SrZr(BO3)2 (space group #148) | r²SCAN | shear modulus 48 GPa | Young's modulus E 127 GPa
Li5MoO5 (space group #12) | r²SCAN | shear modulus 71 GPa | Young's modulus E 176 GPa
Y2Ir5P2 (space group P4/mmm) | r²SCAN | shear modulus 119 GPa | Young's modulus E 298 GPa
Tl3Ca4O9 (space group #12) | r²SCAN | shear modulus 40 GPa | Young's modulus E 108 GPa
Ag4TeO5 (space group #15) | r²SCAN+rVV10 | shear modulus 13 GPa | Young's modulus E 37 GPa
MnTi2S6 (space group P-3m1) | r²SCAN+rVV10 | shear modulus 29 GPa | Young's modulus E 71 GPa
YSc3O6 (space group P21/m) | r²SCAN | shear modulus 91 GPa | Young's modulus E 235 GPa
defect chalcopyrite MnGa2Se4 | r²SCAN | shear modulus 21 GPa | Young's modulus E 54 GPa
AgBiP2Se6 (space group #148) | r²SCAN+rVV10 | shear modulus 13 GPa | Young's modulus E 33 GPa
V2SiO5 (space group #141) | r²SCAN | shear modulus 72 GPa | Young's modulus E 194 GPa
Zr2ZnIn3 (space group Cmmm) | r²SCAN+rVV10 | shear modulus 59 GPa | Young's modulus E 147 GPa
MnCo4Ga5 (space group #123) | r²SCAN | shear modulus 75 GPa | Young's modulus E 194 GPa
LiMgInO3 (space group #44) | r²SCAN | shear modulus 88 GPa | Young's modulus E 218 GPa
Co2In3 (space group C2/m) | r²SCAN | shear modulus 45 GPa | Young's modulus E 114 GPa
Ni7Zn6Ge2 (space group #227) | r²SCAN | shear modulus 58 GPa | Young's modulus E 155 GPa
MgPd8 (space group #139) | r²SCAN | shear modulus 53 GPa | Young's modulus E 143 GPa
In4SbS8 (space group #8) | r²SCAN+rVV10 | shear modulus 15 GPa | Young's modulus E 39 GPa
RbLiTiF6 (space group #14) | r²SCAN | shear modulus 12 GPa | Young's modulus E 32 GPa
NaAu2Ga (space group #62) | r²SCAN | shear modulus 20 GPa | Young's modulus E 55 GPa
Sr(NO3)2 (space group #205) | r²SCAN | shear modulus 14 GPa | Young's modulus E 37 GPa [experiment: shear modulus = 13.8 GPa (298 K, Hill average of single-crystal elastic constants), Young's modulus = 36 GPa (298 K, Hill average of single-crystal elastic constants)]
MgIn2S4 (space group P4122) | r²SCAN+rVV10 | shear modulus 29 GPa | Young's modulus E 76 GPa
Mg3GaN (space group #221) | r²SCAN | shear modulus 59 GPa | Young's modulus E 143 GPa
ScNiBC (space group #129) | r²SCAN | shear modulus 107 GPa | Young's modulus E 270 GPa
RhBO3 (space group #167) | r²SCAN+rVV10 | shear modulus 119 GPa | Young's modulus E 306 GPa
Ti5In2Sn (space group I4/mmm) | r²SCAN | shear modulus 62 GPa | Young's modulus E 156 GPa
orpiment (As2S3) (space group P21/c) | r²SCAN+rVV10 | shear modulus 14 GPa | Young's modulus E 34 GPa [experiment: As2S3 (amorphous): shear modulus = 6.1 GPa; As2S3 (amorphous, glass): Young's modulus = 16 GPa]
Ta3V2B6 (space group #65) | r²SCAN | shear modulus 234 GPa | Young's modulus E 557 GPa
CuCdSeI (space group #33) | r²SCAN+rVV10 | shear modulus 14 GPa | Young's modulus E 37 GPa
O3-NaVO2 | r²SCAN+U | shear modulus 83 GPa | Young's modulus E 205 GPa
Li2GeO3 (space group #15) | r²SCAN | shear modulus 90 GPa | Young's modulus E 218 GPa
YMoN3 (space group #33) | r²SCAN+rVV10 | shear modulus 78 GPa | Young's modulus E 205 GPa
CoPbGe (space group #216) | PBEsol | shear modulus 16 GPa | Young's modulus E 45 GPa